Computed values

Task: estimate the r²SCAN result for Au substituting for Ni (site 3 of 3) in CoPdNi6 (space group Cmmm) (1 in 24).
Answer: lattice constant a 5.066 Å, lattice constant b 7.109 Å, lattice constant c 5.095 Å, mean distance from the doped site to its 12 nearest neighbours 2.582 Å and change in volume per atom 2.414 %

Q: What does WC give for the (101) face of γ-zirconium monohydride (8.1 Å film)?
A: The density of states within about 0.2 eV of the Fermi level is 0.886 states/eV per atom.

Task: estimate the WC result for Zr6PdIn (space group I4/mmm) (remark: doubtful: it includes the strain energy of another functional's geometry).
Answer: formation energy -0.2 eV per atom

Task: estimate the HSE06 result for the (10-10) surface of Ag3AuSe2 (space group R32) (6.3 Å film) (remark: doubtful: it includes the strain energy of another functional's geometry).
Answer: surface energy 0.2 J/m²

Task: estimate the HSE06 result for Cr substituting for W in W4Mo5 (space group I4/mmm) (1 in 12).
Answer: density of states within about 0.4 eV of the Fermi level 0.450 states/eV per atom

Q: What does HSE06 give for Zr3Co2Cu3 (space group P-62m)?
A: The calculated band gap is 0.0 eV.

Q: What does v2-sregTM give for a two-dimensional crystal of VSb3Se8 (space group R-3m) (1 layer)?
A: The density of states within about 0.2 eV of the Fermi level is 0.339 states/eV per atom and the largest spin moment on one atom is 1.590 μB.

Task: estimate the r²SCAN result for Au substituting for Ni in FeNiZn2 (space group P4/mmm) (1 in 8).
Answer: density of states within about 0.4 eV of the Fermi level 0.482 states/eV per atom, spin polarisation near the Fermi level -37.02 %, net spin moment of the cell 19.99 μB and largest spin moment on one atom 2.842 μB

Q: What does r²SCAN give for a neutral Si-on-Mn antisite in Y2MnSi2 (space group C2/m) (30-atom cell, from the pure elements)?
A: The formation energy is 1.1 eV.

Q: What does r²SCAN give for Ni_Au in Au2Cu3 (space group P4/m) (1 in 12)?
A: The lattice constant a is 6.104 Å, the lattice constant c is 3.681 Å, the mean distance from the doped site to its 12 nearest neighbours is 2.626 Å and the change in volume per atom is -1.783 %.

Task: estimate the r2SCAN+D3(BJ) result for Mo3ReS6Se2 (space group Imm2).
Answer: density of states within about 0.4 eV of the Fermi level 0.260 states/eV per atom

Q: What does r²SCAN give for LuHOSe (space group P21/m)?
A: The volume is 16 Å³ per atom.

Q: What does HSE06 give for MgBeC (space group F-43m)?
A: The hole mass (harmonic mean over directions) is 0.399 m_e and the energy of mixing from Mg2C and Be2C in the Fm-3m structure is 254.1 meV/atom.

Task: estimate the r²SCAN result for the (11-20) face of CsGeBiBr6 (space group P312) (7.3 Å film).
Answer: surface energy 0.1 J/m²

Q: What does vdW-DF2 give for the (010) face of anticotunnite magnesium silicide (10.4 Å film) (remark: doubtful: it includes the strain energy of another functional's geometry)?
A: The surface energy is 0.7 J/m².

Task: estimate the AM05 result for the (110) face of CrPd4Au4 (space group I4/mmm) (11.9 Å film) (remark: not the ground state).
Answer: work function 4.9 eV

Q: What does HISS give for the (110) surface of IrPdCuGa (space group F-43m) (8.4 Å film) (remark: doubtful: it includes the strain energy of another functional's geometry)?
A: The surface energy is 1.8 J/m².

Task: estimate the MS2 result for nickel disilicide (space group Fm-3m).
Answer: density of states within about 0.4 eV of the Fermi level 0.293 states/eV per atom

Q: What does GGA-PBEsol give for the (100) surface of KLi2F3 (space group I4/mmm) (3.8 Å film)?
A: The surface energy is 0.4 J/m².

Q: What does GGA-PBEsol give for VFePt2 (space group Pmmn) (remark: doubtful)?
A: The density of states within about 0.2 eV of the Fermi level is 0.606 states/eV per atom, the spin polarisation near the Fermi level is -20.32 %, the shear modulus (Hill average) is 120.1 GPa, the Young's modulus (Hill average) is 308.8 GPa, the largest spin moment on one atom is 2.478 μB and the Poisson's ratio (Hill average) is 0.286.

Q: What does r2SCAN+rVV10+SOC give for Ag_Au (next to 2 Si) in Ba2Au3Si (space group Pmm2) (1 in 12)?
A: The density of states within about 0.4 eV of the Fermi level is 0.527 states/eV per atom.

Q: What does r2SCAN+D3(BJ) give for a two-dimensional crystal of Mg2BrI3 (space group Pm) (3 layers)?
A: The ionization potential is 6.6 eV.

Task: estimate the EAM (force field) result for AuAg (space group Pmma).
Answer: volume 17 Å³ per atom

Q: What does r²SCAN give for Cd_Ga in SrPtGa (space group P-6m2) (1 in 8) (remark: doubtful)?
A: The substitution energy is 0.7 eV.

Task: estimate the r²SCAN result for YScZnIn (space group F-43m).
Answer: volume 23 Å³ per atom

Task: estimate the OFR2 result for HfTaW2Si4C8 (space group Cm).
Answer: calculated band gap 0.0 eV

Q: What does r²SCAN give for Ti6Mo2Al3Co (space group Cmmm)?
A: The formation energy is -0.4 eV per atom.

Q: What does GGA-PBEsol give for FrRuF6 (space group R-3m)?
A: The elastic constant C44 is 2.67 GPa, the largest spin moment on one atom is 1.723 μB, the Poisson's ratio (Hill average) is 0.320, the longitudinal speed of sound in a polycrystal is 2.025 km/s, the transverse speed of sound in a polycrystal is 1.043 km/s and the elastic Debye temperature is 129.3 K.

Q: What does PET-OMAD-S (machine-learned potential) give for Nb2WB6 (space group R-3m)?
A: The formation energy is -0.6 eV per atom.

Task: estimate the r2SCAN+D3(BJ)-ATM result for Zr substituting for Au in Au (space group Im-3m) (1 in 32).
Answer: density of states within about 0.4 eV of the Fermi level 0.269 states/eV per atom

Q: What does GGA-PBEsol give for the (110) face of CdSbSe2I (space group C2/m) (7.9 Å film)?
A: The electron affinity is 4.3 eV.

Task: estimate the PBEsol+D3 result for P_S (site 1 of 2) in Cd2SSe (space group P-1) (1 in 9) (remark: doubtful: it includes the strain energy of another functional's geometry).
Answer: substitution energy 2.2 eV